First-principles data

When As₂EuRu₂ (space group No. 139) is calculated with r2SCAN, the density is 8.90 g/cm³, the energy above competing phases is -103 meV/atom, the cohesive energy is 4.89 eV/atom and the states at Fermi level is 0.45 per eV per atom.